HSE03 predicts that bcc copper has a c11 of 120.5 GPa, a c12 of 126.5 GPa and a c44 of 92.55 GPa.
vdW-DF-cx gives the Ba-Mn-In compound BaMn2In2 (space group I4/mmm) an E_f of 0.18 eV atom⁻¹.
r²SCAN gives the Mn-Al-Zn compound Mn2AlZn (space group P4/mmm) a bulk modulus K of 91 GPa.
HSE06 predicts that distorted-rutile niobium(IV) oxide (space group I41/a) has a theoretical band gap Eg of 1.46 eV. Measurements on it find a band gap of 0.88 eV.
r²SCAN gives Lu3ScHfN4 (space group Cm) an atomic volume of 14.1 Å³ per atom.
OFR2 gives zirconium tungsten titanium carbide (Zr2WTi2C5) (space group R3m) (+2% strain applied along the [0001] axis) a theoretical band gap Eg of 0.00 eV.
MACE-MPA-0 (machine-learned potential) gives calcium rhodium iron phosphide (CaRhFeP2) (space group I-4m2) an atomic volume of 15.1 Å³ per atom.
r²SCAN+D3(BJ) gives C5H4N2O2 (space group P21/m) an E_f of -0.33 eV atom⁻¹.
PET-OMat-S (machine-learned potential) predicts that the Ru-Ni-Al compound Ru2NiAl (space group P4/mmm) has an E_f of -0.21 eV atom⁻¹.
SevenNet-l3i5 (machine-learned potential) predicts that the Sc-Ru-Ir compound Sc6Ru3Ir2 (space group Immm) has an atomic volume of 18.5 Å³ per atom.
WC predicts that distrontium silicate (space group I4/mmm) has a theoretical minimum direct energy gap of 4.609 eV.
WC gives RuNi2Pt2Pd (space group P4/mmm) a magnetic moment of 0.22 Bohr magnetons per atom.